Simulation summary

NiTa3 (P4/mmm) | MACE-MPA-0 (machine-learned potential) (remark: doubtful: the cell is unstable against strain in DFT) | single-crystal elastic constant C11 267.4 GPa | single-crystal elastic constant C12 126.3 GPa | single-crystal elastic constant C13 144.7 GPa | single-crystal elastic constant C33 250.8 GPa | single-crystal elastic constant C44 44.30 GPa
CNRuTi (P-3m1) | PBEsol (remark: doubtful: the cell is unstable against strain in DFT) | single-crystal elastic constant C11 418.7 GPa | single-crystal elastic constant C12 158.1 GPa | single-crystal elastic constant C13 185.9 GPa | single-crystal elastic constant C33 583.9 GPa | single-crystal elastic constant C44 -105.3 GPa
AgCN (P6mm) | SevenNet-l3i5+D3(BJ) (machine-learned potential) | single-crystal elastic constant C11 17.40 GPa | single-crystal elastic constant C12 11.32 GPa | single-crystal elastic constant C13 -3.59 GPa | single-crystal elastic constant C33 489.9 GPa | single-crystal elastic constant C44 -3.71 GPa
Ba2MgO3 (P-3m1) | rigid-ion Morse (force field) (remark: doubtful: the cell is unstable against strain in DFT) | single-crystal elastic constant C11 61.07 GPa | single-crystal elastic constant C12 89.10 GPa | single-crystal elastic constant C13 56.49 GPa | single-crystal elastic constant C33 150.3 GPa | single-crystal elastic constant C44 52.48 GPa
LaSnY2 (P4/mmm) | PET-MAD-S 1.6 (machine-learned potential) | single-crystal elastic constant C11 51.59 GPa | single-crystal elastic constant C12 53.53 GPa | single-crystal elastic constant C13 35.94 GPa | single-crystal elastic constant C33 33.19 GPa | single-crystal elastic constant C44 39.76 GPa
KSScSe (P3m1) | PBEsol (remark: doubtful: the cell is unstable against strain in DFT) | single-crystal elastic constant C11 74.25 GPa | single-crystal elastic constant C12 26.63 GPa | single-crystal elastic constant C13 23.40 GPa | single-crystal elastic constant C33 99.81 GPa | single-crystal elastic constant C44 -23.95 GPa
C2GePb2Sn (I-4m2) | r2SCAN (remark: doubtful: the cell is unstable against strain in DFT) | single-crystal elastic constant C11 119.0 GPa | single-crystal elastic constant C12 30.26 GPa | single-crystal elastic constant C13 62.02 GPa | single-crystal elastic constant C33 62.97 GPa | single-crystal elastic constant C44 -66.86 GPa
LiZrRuAs (F-43m) | SevenNet-0+D3(BJ) (machine-learned potential) | single-crystal elastic constant C11 103.8 GPa | single-crystal elastic constant C12 133.6 GPa | single-crystal elastic constant C44 -45.20 GPa
Br4FLi5 (R-3m) | PBEsol (remark: doubtful: the cell is unstable against strain in DFT) | single-crystal elastic constant C11 17.20 GPa | single-crystal elastic constant C12 64.77 GPa | single-crystal elastic constant C13 17.64 GPa | single-crystal elastic constant C33 54.64 GPa | single-crystal elastic constant C44 15.48 GPa | modulus of rigidity (Hill average) 10.58 GPa
F6In2Th (P-62m) | PBEsol (remark: doubtful: the cell is unstable against strain in DFT) | single-crystal elastic constant C11 29.98 GPa | single-crystal elastic constant C12 81.52 GPa | single-crystal elastic constant C13 32.14 GPa | single-crystal elastic constant C33 112.1 GPa | single-crystal elastic constant C44 7.58 GPa
Mg2SSe (P-4m2) | PBEsol (remark: doubtful: the cell is unstable against strain in DFT) | single-crystal elastic constant C11 94.12 GPa | single-crystal elastic constant C12 6.05 GPa | single-crystal elastic constant C13 22.48 GPa | single-crystal elastic constant C33 165.1 GPa | single-crystal elastic constant C44 -40.41 GPa
MoNbAl2 (P4/mmm) | PBEsol (remark: doubtful: the cell is unstable against strain in DFT) | single-crystal elastic constant C11 173.5 GPa | single-crystal elastic constant C12 236.0 GPa | single-crystal elastic constant C13 113.8 GPa | single-crystal elastic constant C33 260.1 GPa | single-crystal elastic constant C44 105.0 GPa
Ag2Pd2SbSn (P4mm) | MACE-MPA-0 (machine-learned potential) | single-crystal elastic constant C11 92.54 GPa | single-crystal elastic constant C12 92.80 GPa | single-crystal elastic constant C13 67.68 GPa | single-crystal elastic constant C33 87.73 GPa | single-crystal elastic constant C44 13.88 GPa
Ga3Ge (Fm-3m) | PBEsol | single-crystal elastic constant C11 56.77 GPa | single-crystal elastic constant C12 62.81 GPa | single-crystal elastic constant C44 11.89 GPa
AlIn4NSb4 (R3m) | PET-OMat-S (machine-learned potential) | single-crystal elastic constant C11 39.38 GPa | single-crystal elastic constant C12 52.23 GPa | single-crystal elastic constant C13 25.90 GPa | single-crystal elastic constant C33 83.00 GPa | single-crystal elastic constant C44 15.55 GPa
Cd3SnTe4 (I-42m) | LDA (remark: doubtful: the cell is unstable against strain in DFT) | single-crystal elastic constant C11 47.78 GPa | single-crystal elastic constant C12 38.88 GPa | single-crystal elastic constant C13 38.10 GPa | single-crystal elastic constant C33 49.05 GPa | single-crystal elastic constant C44 -15.06 GPa
GeN2Zn (P6_3/mmc) | LDA (remark: doubtful: the cell is unstable against strain in DFT) | single-crystal elastic constant C11 116.0 GPa | single-crystal elastic constant C12 55.89 GPa | single-crystal elastic constant C13 85.54 GPa | single-crystal elastic constant C33 387.7 GPa | single-crystal elastic constant C44 -19.34 GPa
scheelite LuNbO4 | SevenNet-l3i5 (machine-learned potential) (remark: doubtful: the cell is unstable against strain in DFT) | single-crystal elastic constant C11 268.1 GPa | single-crystal elastic constant C12 117.6 GPa | single-crystal elastic constant C13 76.62 GPa | single-crystal elastic constant C33 220.6 GPa | single-crystal elastic constant C44 34.19 GPa
Al2AsGa2N5 (R3m) | SevenNet-l3i5 (machine-learned potential) | single-crystal elastic constant C11 280.3 GPa | single-crystal elastic constant C12 151.6 GPa | single-crystal elastic constant C13 83.75 GPa | single-crystal elastic constant C33 285.6 GPa | single-crystal elastic constant C44 -20.71 GPa
full-Heusler MnRh2Sb (Fm-3m) | SevenNet-l3i5 (machine-learned potential) (remark: doubtful: the cell is unstable against strain in DFT) | single-crystal elastic constant C11 151.7 GPa | single-crystal elastic constant C12 178.2 GPa | single-crystal elastic constant C44 78.59 GPa
CZn2 (P-3m1) | PBEsol (remark: doubtful: the cell is unstable against strain in DFT) | single-crystal elastic constant C11 179.1 GPa | single-crystal elastic constant C12 42.68 GPa | single-crystal elastic constant C13 55.41 GPa | single-crystal elastic constant C33 88.78 GPa | single-crystal elastic constant C44 -20.69 GPa
AgBiCaO4 (I-4) | PBEsol (remark: doubtful: the cell is unstable against strain in DFT) | single-crystal elastic constant C11 31.80 GPa | single-crystal elastic constant C12 35.75 GPa | single-crystal elastic constant C13 47.57 GPa | single-crystal elastic constant C33 72.86 GPa | single-crystal elastic constant C44 5.86 GPa
HgS2Sn (P3m1) | PBEsol | single-crystal elastic constant C11 78.72 GPa | single-crystal elastic constant C12 23.16 GPa | single-crystal elastic constant C13 4.44 GPa | single-crystal elastic constant C33 14.20 GPa | single-crystal elastic constant C44 -3.04 GPa
Re3Se4Te2 (P-3m1) | rVV10 (remark: doubtful: the cell is unstable against strain in DFT) | single-crystal elastic constant C11 19.23 GPa | single-crystal elastic constant C12 50.97 GPa | single-crystal elastic constant C13 33.65 GPa | single-crystal elastic constant C33 47.14 GPa | single-crystal elastic constant C44 12.10 GPa